amorphous ternary oxide containing indium and gallium in a mole ratio of 1 to 5, O atom (bonded to 1 In and 2 Ga at 1.87 to 2.08 Å), defect-free, quenched sample 6 by r2SCAN with semicore states (remark: such values missed their lab check; a learned potential made the glass) -> C_Q(¹⁷O) 4.74 MHz
cyclo[C(CH₂)CCCHCH(O)]* on Ir(100) by r2SCAN+rVV10//rev-vdW-DF2 (remark: the same calculation in rev-vdW-DF2 missed its lab check) -> ΔE_f (vs. CH₄(g), H₂O(g), H₂(g)) 7.07 eV
Ga3AlP4 [P-43m], interstitial Si, an ordered alloy by DD-RSH-CAM (remark: the guest may have taken a host atom's site) -> nearest-neighbour Si–P distance, charge state +4 2.25 Å, nearest-neighbour Si–P distance, charge state 0 2.26 Å, nearest-neighbour Si–Ga distance, charge state -2 2.33 Å
neutral Si–O bond hydrolysis in Si(OSiH₃)F₂–OSiH₃ (SiO₂ cluster model) in water, 1 further explicit water, in pure water, associative path by r2SCAN-D4/SMD//B3LYP-D4 (remark: this method missed its lab check) -> relative Gibbs energy of the pre-reactive complex (25 °C, separated reactants as zero) 19.0 kJ/mol, ΔG‡(TS1) vs. separated reactants (Si–O formation, 25 °C) 33.5 kJ/mol, Gibbs free energy of the first intermediate (adduct) relative to the separated reactants at 25 °C 28.3 kJ/mol, free energy at 25 °C of the second activated complex (2 hydrogen transfers) relative to the sum of the individual reactant free energies 60.3 kJ/mol, Gibbs free energy of the second intermediate (adduct) relative to the separated reactants at 25 °C 41.0 kJ/mol, G_rel of the 3rd TS (Si-O bond-breaking step, T = 25 °C, zero at isolated reactants) 42.8 kJ/mol
association complex formed by RhF₆ and In(CH₃)₃ in the gas phase before they exchange ligands to yield Rh(CH₃)F₅ and In(CH₃)₂F, quartet by ωB97X-D3(BJ) -> scissile Rh–F bond distance 2.08 Å, Mayer bond order of the reaction's scissile Rh–F bond 0.36, scissile In–C bond distance 2.60 Å, Mayer bond order of the reaction's scissile In–C bond 0.40, distance between the Rh and C atoms that become bonded in the reaction 4.38 Å, Mayer bond order for the rhodium–carbon bond established in the course of the reaction 0.00
monoclinic zirconia [P2₁/c], missing oxygen atom neighboring a substitutional gallium impurity at the zirconium site, charge 0, spin 1/2, on the O site with 3 Zr at a mean 2.09 Å, about C1 symmetry, nucleus: O with 4 Zr at 2.11 to 2.28 Å, 4.97 Å from the atom with the most spin by HSE06 (remark: this charge is never the stable one) -> a_iso(¹⁷O) -6.29 MHz, A_dip(¹⁷O) (A∥ = A_iso + 2A_dip) -1.05 MHz, ¹⁷O quadrupolar coupling constant C_Q -0.74 MHz, EFG asymmetry parameter η 0.86, atomic spin population (Voronoi partitioning) 0.008 electrons, PAW-sphere s spin population of the atom 0.001 electrons
amorphous In-Ga-Zn oxide (In:Ga:Zn = 1:2:1), O atom (bonded to 1 In, 1 Ga and 1 Zn; 2.38 Å from the defect) at an O vacancy holding two H (charge +2; as one H on metal and a hydroxyl; the missing O was bonded to 2 In, 1 Ga and 1 Zn; nearest metals Zn at 2.0 Å, In at 2.2 Å, In at 2.3 Å, Ga at 2.5 Å and In at 3.4 Å) by r2SCAN (remark: such values missed their lab check; a learned potential made the glass; the sign means little, as η is near 1) -> C_Q(¹⁷O) 3.92 MHz, EFG asymmetry parameter η 1
(2×1)-reconstructed Si(100) surface with one Si–OH and one Si–H per dimer, all Si–OH on the same side of the row, C atom (in a molecule with no bond to the surface; bonded to 2 H and 2 C) of intact adsorbed EtCOOH, coverage 0.85 per nm² by r2SCAN ΔSCF on r2SCAN+rVV10 geometries (remark: the surface is metastable, as it has a lower form; at best metastable, as a reacted form is lower) -> binding energy E_b of the carbon 1s level with respect to the vacuum level of the surface without adsorbates (calibrated to one measured line) 290.21 eV
amorphous ternary oxide containing indium and zinc in a mole ratio of 2 to 1, O atom (neighbours Zn at 2.07 Å (which has 4 O), In at 2.10 Å (3 O), In at 2.13 Å (5 O), In at 2.27 Å (6 O); 4.04 Å from the defect) at an O vacancy holding one H (charge 0; as H on metal; the missing O was bonded to 3 In; nearest metals In at 2.1 Å, In at 2.2 Å, In at 2.8 Å, In at 2.9 Å and In at 3.5 Å) by r2SCAN (remark: a learned potential made the glass; the structure isn't a minimum in HSE06; this form is never the stable one in HSE06) -> integrated s spin density within the atom's PAW sphere 0.007 electrons, p-orbital spin population in the atom's PAW sphere 0.094 electrons
amorphous ternary oxide containing indium and zinc in a mole ratio of 5 to 1, Zn atom (bonded to 4 O; 2.30 Å from the defect) at two interstitial H from a split H2 (charge 0; as one H on metal and a hydroxyl; the metals nearest to either H are In at 1.8 Å, Zn at 2.3 Å, Zn at 2.4 Å, In at 2.8 Å and In at 2.8 Å) by r2SCAN (remark: not checked against measurements; a learned potential made the glass; with the core hole its sign may differ) -> initial-state Zn 1s core-level binding energy shift relative to the Zn average in the defect-free film -0.04 eV, initial-state Zn 1s core-level shift (CLS) from the same atom's binding energy in the pristine structure -0.03 eV
adsorbed SiCl + adsorbed H → adsorbed HCl + adsorbed Si over Rh(100) by rev-vdW-DF2 (remark: this method missed its lab check; the path's real top is probably higher; probably too high; only an estimate, as no saddle converged; a reactant or product has no intact minimum) -> activation energy E_a (reference: reactants adsorbed separately) 1.80 eV
acid hydrolysis of the Hf–O bond in the HfO₂ cluster model Hf(OH)₃-OHf(OH)₃ by aqueous H₃O⁺, 4 further explicit waters, etchant at 1 mol/L, hydrolysis by LC-ωPBE-D3(BJ)/SMD//B3LYP-D4 (remark: this method missed its lab check; the change with temperature is unreliable; the metal has fewer neighbors than in many solids, so may react far more easily than its film; the metal may hold too few waters; ωB97M-V's barriers on metals are below measured ones; forms with a further bridge, which can be much lower, were left out) -> log₁₀(k_TST/s⁻¹) per bond (80 °C, [etchant] = 1 M) 4.0, log₁₀(k_TST/s⁻¹) per bond (160 °C, [etchant] = 1 M) 5.5
O vacancy with 2 Al substituting for 2 adjacent Hf near the monoclinic HfO₂(001)/amorphous SiO₂ interface, 0.2 Å into the monoclinic HfO2 from interface 1 by HSE06 (remark: one site in one model; shallow levels aren't counted; a nearby site is lower; a lower state of another sort isn't counted; includes a wider rearrangement of the stack; its depth differs with its charge) -> stable charge state with the Fermi level at the VBM of monoclinic HfO₂ 2 e, stable charge with the Fermi level at the CBM of monoclinic HfO₂ -2 e
α-cristobalite SiO₂(101) slab bearing 4.9 single silanols (≡Si-OH) per square nanometer of surface, band of the torsion of OH bonded to Si (one mode per cell) at the reacting site before the step Hf-O-H* + AlMe3 → Hf-O-AlMe2* + CH4 (earlier: HfCl4 binds at O-H and loses Cl as HCl, then H2O replaces the grafted group's Cl with OH, releasing HCl (three times)), 1.6 nm² cell by rev-vdW-DF2 (remark: such values missed their lab check in r2SCAN+rVV10) -> harmonic frequency ω 799 cm⁻¹
a 3-atom Sb cluster on bare NiAl(110), lowest flat-lying form by r2SCAN+rVV10 -> r_min(Sb-Sb) within the cluster 3.09 Å, closest contact with a surface Ni atom 2.55 Å, Σq_Bader over the cluster atoms -0.87 e, cluster net spin magnetic moment from Hirshfeld analysis 0.0 Bohr magnetons, cluster–support adhesion energy, E_adh (gas-phase cluster fixed in the adsorbed geometry as reference, positive for binding) 8.84 eV
amorphous In₃GaZn₂O₈ capped with amorphous Al₂O₃, O atom (bonded to 1 Zn at 1.84 Å, 1 Ga at 1.86 Å and 1 In at 2.17 Å; 3.8 Å from the defect's centre; 1.8 Å into the amorphous In3GaZn2O8 from the interface) at an In vacancy with added 2 H (charge -1; 2.0 Å into the amorphous In3GaZn2O8 from the interface) in a stack by PBEsol ΔSCF on HSE06 geometries (remark: atoms' shifts narrowly missed their lab check; one small model of the interface) -> O 1s CLS vs. the same atom with the defect absent -0.19 eV, O 1s initial-state shift referenced to the same atom without the defect -0.17 eV, core-hole screening contribution to the O 1s shift with respect to the same atom in the absence of the defect -0.02 eV